Computed values

trigonal Ti$_2$C in #164 | GFN1-xTB (tight binding) | atomic volume 12.7 Å³ per atom
trigonal ordered Mg$_{0.25}$Zn$_{0.75}$Se in #156 | DFT-r2SCAN | softest optical mode frequency at q = 0 (negative if unstable) 40.71 cm^-1 | directionally averaged lattice thermal conductivity κ$_L$ at room temperature 12.82 W m-1 K-1 | basal-plane (⊥ c) lattice thermal conductivity at room temperature 13.95 W m-1 K-1 | average lattice thermal conductivity of the isotopically pure crystal at room temperature 13.55 W m-1 K-1